DFT results

With r2SCAN, we obtain for W3MoOs4 in P-6m2 an E_form of 0.13 eV/atom.